When the etch step (*Si)3Si(OH) + HBr(g) → (*Si)3SiBr + H2O(g) (HBr replacing OH) on OH-terminated Si(111) (one OH per top-layer Si) (1.15 nm² cell) is calculated with transition-state theory on HSE06-D3(BJ)//r²SCAN+rVV10 (remark: r2SCAN+rVV10 missed its lab check on barriers; a higher saddle may lie on the way; the saddle covers only a later part of the step), the base-10 logarithm of the reaction rate in s⁻¹ per unoccupied site, starting from the gaseous reactant at 1 Torr and 25 °C is 0.5, the base-10 logarithm of the reaction rate in s⁻¹ per unoccupied site, starting from the gaseous reactant at 1 Torr and 250 °C is 0.8, the base-10 logarithm of the reaction rate in s⁻¹ per unoccupied site, starting from the gaseous reactant at 1 Torr and 600 °C is 1.0, the base-10 logarithm of the rate constant k (s⁻¹) for crossing the activation barrier from the initial state of the reaction path at 25 °C is 1.6, the base-10 logarithm of the rate constant k (s⁻¹) for crossing the activation barrier from the initial state of the reaction path at 250 °C is 6.3 and the base-10 logarithm of the rate constant k (s⁻¹) for crossing the activation barrier from the initial state of the reaction path at 600 °C is 8.7.

When the reaction O-Si(nPr)Cl2* + H → O-Si(nPr)Cl* + HCl (ligand's removal by a hydrogen atom; following O-H* + Si(nPr)Cl3 → O-Si(nPr)Cl2* + HCl; the grafted Si is bonded to one O of the surface) on α-cristobalite SiO₂(101) with 4.9 single Si-OH groups per nm² (1.63 nm² cell) is calculated with transition-state theory on r²SCAN+rVV10 (remark: not checked against measurements), the log₁₀ of the rate of crossing the barrier from the gas, per free site, in s⁻¹, at p = 1 Torr and T = 100 °C is -3.3, the log₁₀ of the rate of crossing the barrier from the gas, per free site, in s⁻¹, at p = 1 Torr and T = 200 °C is -1.4, the log₁₀ of the rate of crossing the barrier from the gas, per free site, in s⁻¹, at p = 1 Torr and T = 300 °C is -0.2 and the log₁₀ of the rate of crossing the barrier from the gas, per free site, in s⁻¹, at p = 1 Torr and T = 400 °C is 0.6.

We ran transition-state theory on HSE06-D3(BJ)//r²SCAN+rVV10 on the etch step (*Ge)(*GeH)(*Si)Si(OH) + HF(g) → (*GeH)(*Si)SiF(OH) + *GeH (HF breaking the Si-Ge back bond) on Si₀.₅Ge₀.₅(100) with coadsorbed OH (on every dimer Si) and H (on every dimer Ge) in an alternating-side pattern along the row (at the Si that starts bonded to O at 1.66, Si at 2.36, Ge at 2.39 and Ge at 2.47 Å, whose 2.39 Å bond breaks, 1.22 nm² cell) (remark: r2SCAN+rVV10 missed its lab check on barriers; one random arrangement of the alloy) and found that its base-10 logarithm of the reaction rate in s⁻¹ per unoccupied site, starting from the gaseous reactant at 1 Torr and 250 °C is -8.6, its base-10 logarithm of the reaction rate in s⁻¹ per unoccupied site, starting from the gaseous reactant at 1 Torr and 600 °C is -4.1, its log10 of the rate constant in s⁻¹ for reaction from the adsorbed state at 25 °C is -17.2, its log10 of the rate constant in s⁻¹ for reaction from the adsorbed state at 250 °C is -4.4 and its log10 of the rate constant in s⁻¹ for reaction from the adsorbed state at 600 °C is 2.4.

We ran transition-state theory on r²SCAN+rVV10 on the etch step (*N)2SiF2 + CHF3(g) → (*N)SiF3 + *N(CHF2) (CHF3 breaking the Si-N back bond; once the site has reacted with 1 HF) on amorphous Si₃N₄ terminated with 4.3 F atoms and 4.3 NH groups per nm² (at the Si that starts bonded to F at 1.58, F at 1.58, N at 1.72 and N at 1.74 Å, whose 1.72 Å bond breaks, 1.16 nm² cell) (remark: this method missed its lab check on barriers; its edge-sharing tetrahedra may be unusually reactive; one patch of a glass that a learned potential made; one site of one small amorphous model; the surface is metastable, as it has a lower form) and found that its base-10 logarithm of the reaction rate in s⁻¹ per unoccupied site, starting from the gaseous reactant at 1 Torr and 25 °C is -42.0, its base-10 logarithm of the reaction rate in s⁻¹ per unoccupied site, starting from the gaseous reactant at 1 Torr and 250 °C is -23.1, its base-10 logarithm of the reaction rate in s⁻¹ per unoccupied site, starting from the gaseous reactant at 1 Torr and 600 °C is -12.8, its log10 of the rate constant in s⁻¹ for reaction from the adsorbed state at 25 °C is -38.3, its log10 of the rate constant in s⁻¹ for reaction from the adsorbed state at 250 °C is -16.9 and its log10 of the rate constant in s⁻¹ for reaction from the adsorbed state at 600 °C is -5.5.